Computed values

Crystal, System, Method, Remark, Result
a-In–Ga–Zn–O with cation ratio In:Ga:Zn = 2:1:3, "In atom (with a share of the trapped electrons; neighbours O at 2.12, 2.37, 2.39, 2.40 and 2.50 Å; nearest metal Zn at 2.70 Å; 2.66 Å from the defect) at interstitial H (charge -1; as a hydroxyl; nearest metals Zn at 2.5 Å, Zn at 2.5 Å, In at 2.7 Å, Ga at 2.7 Å and Zn at 3.2 Å)", r2SCAN, "such values missed their lab check, which had only other elements; a learned potential made the glass; it may ionize in a larger cell; metals trap two of the electrons, and in HSE06 such forms are almost never as stable as charge +1", indium-115 quadrupolar coupling C_Q -219 MHz; η (EFG) 0.41
a-InGaZnO4 (cooling rate 3 K/ps), "In atom (bonded to 5 O and 1 H; to 6 O without the defect; 1.94 Å from the defect) at an O vacancy holding one H (charge +1; as H on metal; the missing O was bonded to 2 In and 2 Zn; nearest metals Zn at 1.9 Å, In at 2.0 Å, Zn at 2.3 Å, In at 2.4 Å and Ga at 3.4 Å)", LAK on r2SCAN geometries, "such values missed their lab check, which had only other elements; a learned potential made the glass", indium-115 quadrupolar coupling C_Q 182 MHz
a-In–Ga–Zn–O with cation ratio In:Ga:Zn = 10:1:1, "In atom (neighbours O at 2.08, 2.10, 2.17, 2.18, 2.26 and 2.27 Å; nearest metal Zn at 3.01 Å; 2.6 Å from the defect) at interstitial H (charge +1; as a hydroxyl; nearest metals In at 2.6 Å, In at 2.6 Å, Zn at 2.7 Å, In at 2.8 Å and In at 3.3 Å)", r2SCAN, "such values missed their lab check, which had only other elements; a learned potential made the glass", indium-115 quadrupolar coupling C_Q -207 MHz; η (EFG) 0.42
amorphous indium-gallium oxide (1:1 In:Ga), "In atom (bonded to 4 O; to 5 O without the defect; 3.87 Å from the defect) at an O vacancy (charge +2; the missing O was bonded to 1 In and 2 Ga; nearest metals Ga at 2.1 Å, In at 2.3 Å, Ga at 2.4 Å, Ga at 3.0 Å and In at 3.5 Å)", r2SCAN, "such values missed their lab check, which had only other elements; a learned potential made the glass", indium-115 quadrupolar coupling C_Q 313 MHz; η (EFG) 0.39
amorphous In-Zn oxide (In:Zn = 1:2), "In atom (bonded to 5 O; 3.16 Å from the defect) at interstitial H (charge +1; as a hydroxyl; nearest metals Zn at 2.4 Å, Zn at 2.5 Å, In at 2.7 Å, In at 2.7 Å and Zn at 3.0 Å)", HSE06 on r2SCAN geometries, "such values missed their lab check, which had only other elements; a learned potential made the glass", indium-115 quadrupolar coupling C_Q -138 MHz
amorphous indium-gallium oxide (3:1 In:Ga), "In atom (bonded to 6 O; 2.94 Å from the defect) at an O vacancy (charge +2; the missing O was bonded to 2 In and 1 Ga; nearest metals Ga at 2.3 Å, In at 2.5 Å, In at 2.5 Å, Ga at 2.6 Å and In at 2.9 Å)", r2SCAN, "such values missed their lab check, which had only other elements; a learned potential made the glass", indium-115 quadrupolar coupling C_Q 234 MHz; η (EFG) 0.60
amorphous indium-gallium oxide (1:5 In:Ga), "In atom (with a share of the trapped electrons; neighbours O at 2.16, 2.19, 2.48 and 2.56 Å; nearest metal Ga at 2.61 Å; 1.82 Å from the defect) at an O vacancy with one H 3.2 Å away (charge -1; as H on metal; the missing O was bonded to 3 Ga; the metals nearest to the vacant site are Ga at 1.6 Å, In at 1.8 Å, Ga at 2.1 Å, Ga at 3.1 Å and Ga at 3.4 Å)", HSE06 on r2SCAN geometries, "such values missed their lab check, which had only other elements; a learned potential made the glass; metals trap two of the electrons, and in HSE06 such forms are almost never as stable as charge +1; the sign means little, as η is near 1", indium-115 quadrupolar coupling C_Q 313 MHz; η (EFG) 0.92
amorphous In-Ga oxide (In:Ga = 2:1), "In atom (bonded to 6 O; 3.26 Å from the defect) at interstitial H (charge +1; as a hydroxyl; nearest metals In at 2.5 Å, In at 2.7 Å, In at 2.7 Å, In at 2.8 Å and In at 2.9 Å)", r2SCAN, "such values missed their lab check, which had only other elements; a learned potential made the glass", indium-115 quadrupolar coupling C_Q 208 MHz; η (EFG) 0.30
amorphous In-Zn oxide (In:Zn = 2:1), "In atom (bonded to 6 O at 2.10 to 2.30 Å) (the lower in coupling of 2 such), defect-free, quenched sample 3", LAK on r2SCAN geometries, "such values missed their lab check, which had only other elements; a learned potential made the glass", indium-115 quadrupolar coupling C_Q 135 MHz
amorphous In-Ga-Zn oxide (In:Ga:Zn = 2:3:1), "In atom (bonded to 5 O; to 6 O without the defect; 2.92 Å from the defect) at an O vacancy (charge +2; the missing O was bonded to 1 In and 2 Ga; nearest metals Ga at 1.9 Å, In at 2.0 Å, Ga at 2.2 Å, In at 2.9 Å and Ga at 3.6 Å)", r2SCAN, "such values missed their lab check, which had only other elements; a learned potential made the glass; includes a lasting rearrangement of the glass", indium-115 quadrupolar coupling C_Q -91 MHz; η (EFG) 0.83
amorphous indium-zinc oxide (1:3 In:Zn), "In atom (bonded to 5 O; to 6 O without the defect; 2.51 Å from the defect) at an O vacancy (charge +2; the missing O was bonded to 2 In and 2 Zn; nearest metals Zn at 2.1 Å, Zn at 2.5 Å, In at 2.5 Å, Zn at 2.9 Å and In at 2.9 Å)", HSE06 on r2SCAN geometries, "such values missed their lab check, which had only other elements; a learned potential made the glass; includes a lasting rearrangement of the glass", indium-115 quadrupolar coupling C_Q -232 MHz
a-In–Ga–Zn–O with cation ratio In:Ga:Zn = 2:1:1, "In atom (bonded to 5 O; to 4 O without the defect; 3.86 Å from the defect) at an O vacancy holding one H (charge +1; as H on metal; the missing O was bonded to 3 In; nearest metals In at 1.9 Å, In at 2.1 Å, In at 2.3 Å, In at 3.1 Å and Ga at 3.3 Å)", r2SCAN, "such values missed their lab check, which had only other elements; a learned potential made the glass", indium-115 quadrupolar coupling C_Q 139 MHz; η (EFG) 0.56
amorphous In2O3, "In atom (bonded to 5 O and 1 H; to 6 O without the defect; 2.17 Å from the defect) at an O vacancy holding two H (charge 0; as two H on metals; the missing O was bonded to 4 In; nearest metals In at 2.0 Å, In at 2.2 Å, In at 2.3 Å, In at 2.4 Å and In at 3.3 Å)", LAK on r2SCAN geometries, "such values missed their lab check, which had only other elements; a learned potential made the glass", indium-115 quadrupolar coupling C_Q 188 MHz
a-In–Ga–Zn–O with cation ratio In:Ga:Zn = 1:2:1, "In atom (bonded to 7 O at 2.17 to 2.59 Å), defect-free, quenched sample 7", r2SCAN with semicore states, "such values missed their lab check, which had only other elements; a learned potential made the glass", indium-115 quadrupolar coupling C_Q 165 MHz
amorphous In-Ga-Zn oxide (In:Ga:Zn = 5:1:3), "In atom (bonded to 6 O at 2.11 to 2.27 Å), defect-free, quenched sample 6", LAK on r2SCAN geometries, "such values missed their lab check, which had only other elements; a learned potential made the glass", indium-115 quadrupolar coupling C_Q -169 MHz
a-In–Ga–Zn–O with cation ratio In:Ga:Zn = 3:2:1, "In atom (bonded to 5 O; 3.59 Å from the defect) at interstitial H (charge +1; as a hydroxyl; nearest metals Zn at 2.3 Å, In at 2.4 Å, In at 2.6 Å, In at 2.7 Å and In at 3.5 Å)", LAK on r2SCAN geometries, "such values missed their lab check, which had only other elements; a learned potential made the glass", indium-115 quadrupolar coupling C_Q 154 MHz